{"formula": "Ge1 Se1 Te1", "case": "2D slab, +1% in-plane biaxial strain", "xc": "vdW-DF-cx", "remark": "doubtful", "electron work function [eV]": 5.41}